Computed values

InGaZnO$_{4}$ (amorphous, quench rate = 270 K/ps), Ga atom (with a share of the trapped electrons; neighbours O at 1.86, 1.87 and 1.90 Å; nearest metal Ga at 2.37 Å; 4.18 Å from the defect) at interstitial H (charge -1; as a hydroxyl; nearest metals Ga at 2.3 Å, Ga at 2.6 Å, In at 2.9 Å, Ga at 2.9 Å and Zn at 3.0 Å) / r²SCAN ΔSCF (remark: not checked against measurements; a learned potential made the glass; metals trap two of the electrons, and in HSE06 such forms are almost never as stable as charge +1; includes a lasting rearrangement of the glass; without the cell's charged background, about 0.2 eV higher per unit of positive charge) / ΔBE(Ga 2p) relative to the Ga mean in the defect-free film: -0.42 eV